First-principles data

At the ωB97M-V/SMD//B3LYP-D4 with 12 explicit outer waters plus a DLPNO-CCSD(T) correction found without them level, the aqueous equilibrium [TaF(OH)4(H2O)] + HF ⇌ [TaF2(OH)3(H2O)] + H2O (remark: not checked against measurements, and ωB97M-V/SMD's mean absolute error on binding constants is 1.8 log units) shows a logarithm of the equilibrium constant (log_10 K) at 25 °C of 5.2.

At the ωB97M-V/C-PCM//B3LYP-D4 with no outer waters level, the solution-phase reaction HF + [HfF$_3$(OH)$_3$]²⁻ → H$_2$O + [HfF$_4$(OH)$_2$]²⁻ (solvent: water) (remark: not checked against measurements, and ωB97M-V/SMD's mean absolute error on binding constants is 8.1 log units) shows a logarithm of the equilibrium constant (log_10 K) at 25 °C of 14.4.